Calculated properties

Ti3Co4Cu in R-3m by HSE06 → DOS near E_F (about ±0.4 eV) 0.455 states/eV per atom